Computed values

With DFT-r2SCAN, we obtain for the F interstitial in hexagonal gallium nitride (remark: F_i can rearrange into a lower defect) a metastable transition level above valence band (+1/0) of 0.05 eV and a metastable transition level above valence band (0/-1) of 0.16 eV.
Calculations on Al on Si's site next to Si on N's site in beta-Si3N4 (space group P63/m) with DFT-r2SCAN (remark: Al_Si–Si_N(+4) may not be converged) yield a metastable transition level above valence band (+4/+3) of -0.11 eV.
With DFT-r2SCAN, we obtain for a complex of a Lu-for-Hf substitution and a S-for-O substitution in m-hafnium oxide (remark: a level of Lu_Hf–S_O may be missing) a metastable transition level above valence band (+4/+3) of -0.14 eV, a metastable transition level above valence band (+3/+2) of 1.26 eV, a metastable transition level above valence band (+2/+1) of 0.60 eV, a metastable transition level above valence band (+1/0) of 1.80 eV and a metastable transition level above valence band (0/-1) of 1.22 eV.
Calculations on a complex of a Ge-for-Zr substitution and a missing Zr atom in monoclinic zirconia with DFT-HSE06 (remark: Ge_Zr–v_Zr(-4) may not be converged) yield a metastable transition level above valence band (-3/-4) of 2.05 eV, a metastable transition level below conduction band (-3/-4) of 3.16 eV, a metastable transition level above valence band (-4/-5) of 4.36 eV and a metastable transition level below conduction band (-4/-5) of 0.85 eV.
With DFT-r2SCAN, we obtain for a N-for-O substitution in hexagonal lanthanum oxide (space group P-3m1) (remark: the host may rearrange around N_O(+2)) a metastable transition level above valence band (+2/+1) of 1.34 eV.
Calculations on a complex of a S-for-As substitution and a missing As atom in zinc-blende gallium arsenide (space group F-43m) with DFT-r2SCAN (remark: S_As–v_As can rearrange into a lower defect) yield a metastable transition level above valence band (+2/+1) of 0.30 eV.
Calculations on a complex of a Ca-for-Ga substitution and a N-for-O substitution in β-gallium oxide with DFT-r2SCAN yield a metastable transition level above valence band (+3/+2) of 0.29 eV and a metastable transition level above valence band (0/-1) of 1.17 eV.
Calculations on a complex of a missing Si atom and the H interstitial in zirconium silicate (ZrSiO$_{4}$) (space group I4$_{1}$/amd) with DFT-r2SCAN (remark: the host may rearrange around v_Si–H_i(0)) yield a metastable transition level above valence band (0/-1) of 2.08 eV.
Calculations on a complex of a N-for-P substitution and a missing P atom in zinc-blende indium phosphide (space group F-43m) with DFT-HSE06 yield a metastable transition level above valence band (+3/+2) of 0.49 eV, a metastable transition level below conduction band (+3/+2) of 0.86 eV, a metastable transition level above valence band (+2/+1) of 0.12 eV, a metastable transition level below conduction band (+2/+1) of 1.23 eV, a metastable transition level above valence band (+1/0) of 1.08 eV and a metastable transition level below conduction band (+1/0) of 0.27 eV.
Calculations on a vacancy of O next to interstitial H in HfSiO4 (space group I41/amd) with DFT-r2SCAN (remark: the atom fills the vacancy) yield a metastable transition level above valence band (+2/+1) of -0.28 eV and a metastable transition level above valence band (+1/0) of 5.10 eV.
With DFT-HSE06, we obtain for a complex of a C-for-Al substitution and an O interstitial in α-alumina (remark: some electrons of C_Al–O_i(-5) may be the host's own; C_Al–O_i(-5) may not be converged) a metastable transition level above valence band (-4/-5) of 7.19 eV, a metastable transition level below conduction band (-4/-5) of 0.91 eV, a metastable transition level above valence band (-5/-6) of 8.06 eV and a metastable transition level below conduction band (-5/-6) of 0.05 eV.
With DFT-HSE06, we obtain for Si on Hf's site next to a vacancy of Hf in HfZrO4 (space group Pc) (an ordered alloy) (remark: the host may rearrange around Si_Hf–v_Hf(-1)) a metastable transition level above valence band (-1/-2) of 1.82 eV and a metastable transition level below conduction band (-1/-2) of 3.77 eV.
Calculations on a complex of a F-for-O substitution and the H interstitial in α-quartz silica (space group P3$_{2}$21) with DFT-r2SCAN yield a metastable transition level above valence band (+2/+1) of 3.50 eV, a metastable transition level above valence band (+1/0) of 0.63 eV and a metastable transition level above valence band (-1/-2) of 5.50 eV.
With DFT-r2SCAN, we obtain for a complex of a missing Mg atom and a missing Mg atom in B1 magnesium oxide a metastable transition level above valence band (-1/-2) of 0.56 eV.
Calculations on a complex of a missing Ga atom and the H interstitial in IGZO (InGaZnO$_{4}$) (space group P2/m) (chemically ordered alloy) with DFT-HSE06 (remark: the host may rearrange around v_Ga–H_i(0)) yield a metastable transition level above valence band (0/-1) of 1.20 eV and a metastable transition level below conduction band (0/-1) of 1.78 eV.
With DFT-r2SCAN, we obtain for a complex of a N-for-O substitution and a missing Zn atom in B4 zinc oxide (remark: N_O–v_Zn(+3) can rearrange into a lower defect; N_O–v_Zn can rearrange into a lower defect) a metastable transition level above valence band (+3/+2) of 0.38 eV.
Calculations on a complex of Si on the C site and a C interstitial in 4H-silicon carbide (space group P6$_{3}$mc) with DFT-HSE06 (remark: Si_C–C_i(+4) has rearranged away from the named sites; Si_C–C_i(+4) may not be converged) yield a metastable transition level above valence band (+4/+3) of 1.47 eV and a metastable transition level below conduction band (+4/+3) of 1.67 eV.
Calculations on Al on Zn's site next to a vacancy of Se in zinc-blende ZnSe (space group F-43m) with DFT-r2SCAN (remark: the host may rearrange around Al_Zn–v_Se(0); the host may rearrange around Al_Zn–v_Se(-1)) yield a metastable transition level above valence band (0/-1) of 1.34 eV.
With DFT-HSE06, we obtain for a complex of a missing O atom and the H interstitial in sinoite (disilicon dinitride oxide) (remark: v_O–H_i(+3) is lower with its parts further apart) a metastable transition level above valence band (+3/+2) of 0.65 eV and a metastable transition level below conduction band (+3/+2) of 5.96 eV.
With DFT-r2SCAN, we obtain for a complex of a N-for-O substitution and a missing O atom in c-indium oxide a metastable transition level above valence band (+3/+2) of 0.06 eV and a metastable transition level above valence band (+2/+1) of 0.26 eV.
Calculations on a complex of a Cl-for-Te substitution and a missing Te atom in zinc-blende cadmium telluride (space group F-43m) with DFT-HSE06 (remark: the host may rearrange around Cl_Te–v_Te(+1)) yield a metastable transition level above valence band (+2/+1) of 0.28 eV and a metastable transition level below conduction band (+2/+1) of 1.23 eV.
Calculations on a complex of a S-for-N substitution and a missing N atom in c-boron nitride with DFT-r2SCAN (remark: S_N–v_N(-2) can rearrange into a lower defect; S_N–v_N(-2) has rearranged away from the named sites; S_N–v_N can rearrange into a lower defect) yield a metastable transition level above valence band (-1/-2) of 3.75 eV.